First-principles data

When the gas-phase dissociative electron attachment e⁻ + FeCp → Fe⁻ + Cp is calculated with r²SCAN-D4//ωB97X-D3(BJ) (remark: not checked against measurements; a ground state's spin is unsure), the 0 K thermochemical threshold energy is 2.43 eV.
When the gas-phase dissociative electron attachment e⁻ + Mo(allyl)2 → Mo(allyl)⁻ + allyl is calculated with B2GP-PLYP-D3(BJ)//ωB97X-D3(BJ) (remark: not checked against measurements; a ground state's spin is unsure), the 0 K thermochemical threshold energy is 2.78 eV.
When the gas-phase dissociative ionization e⁻ + IrCp(CNMe) → Ir(CNMe) + Cp⁺ + 2 e⁻ (CNMe: methyl isocyanide) is calculated with PBE0-D3(BJ)//ωB97X-D3(BJ) (remark: not checked against measurements; a ground state's spin is unsure), the 0 K thermochemical threshold energy is 11.41 eV.
When the gas-phase dissociative ionization e⁻ + ZrCpH → ZrH⁺ + Cp + 2 e⁻ is calculated with r²SCAN-D4//ωB97X-D3(BJ) (remark: not checked against measurements), the 0 K thermochemical threshold energy is 11.26 eV.
When dissociative electron attachment to gas-phase GeBr2I2 yielding GeBr2I⁻ + I is calculated with CCSD(T)//ωB97X-D3(BJ) (remark: not checked against measurements), the 0 K thermochemical threshold energy is -1.47 eV.
When the gas-phase dissociative ionization e⁻ + Ta(NtBu)(NMe2)2 → Ta(NtBu)(NMe2) + NMe2⁺ + 2 e⁻ is calculated with r²SCAN-D4//ωB97X-D3(BJ) (remark: not checked against measurements; a ground state's spin is unsure; the ion is taken intact, though it has a lower isomer), the 0 K thermochemical threshold energy is 12.54 eV.
When the gas-phase dissociative electron attachment e⁻ + PtBr2 → PtBr + Br⁻ is calculated with B2GP-PLYP-D3(BJ)//ωB97X-D3(BJ) (remark: not checked against measurements), the 0 K thermochemical threshold energy is -0.18 eV.
When the gas-phase dissociative ionization e⁻ + SiCpCl2 → SiCl2 + Cp⁺ + 2 e⁻ is calculated with B2GP-PLYP-D3(BJ)//ωB97X-D3(BJ) (remark: not checked against measurements), the 0 K thermochemical threshold energy is 9.56 eV.
We ran B2GP-PLYP-D3(BJ)//ωB97X-D3(BJ) on dissociative ionization of gaseous OCH3 into CH3 + O⁺ + 2 e⁻ by electron impact (parent molecule: methoxy radical) (remark: not checked against measurements) and found that its 0 K thermochemical threshold energy is 17.38 eV.
When the gas-phase dissociative electron attachment e⁻ + In(CH2Ph)Cl2 → InCl2 + CH2Ph⁻ is calculated with PBE0-D3(BJ)//ωB97X-D3(BJ) (remark: not checked against measurements), the 0 K thermochemical threshold energy is 1.23 eV.
We ran ωB97M-V//ωB97X-D3(BJ) on the gas-phase dissociative ionization e⁻ + Rh(Me-amd)(C2H4) → Rh(C2H4)⁺ + Me-amd + 2 e⁻ (Me-amd: N,N'-dimethylacetamidinato) (remark: not checked against measurements) and found that its 0 K thermochemical threshold energy is 10.07 eV.
When the gas-phase ion-pair formation e⁻ + Mo(NtBu)2H2 → Mo(NtBu)H2⁻ + NtBu⁺ (rearranged) + e⁻ is calculated with PBE0-D3(BJ)//ωB97X-D3(BJ) (remark: not checked against measurements; the double hybrid and the other functionals disagree), the 0 K thermochemical threshold energy is 9.80 eV.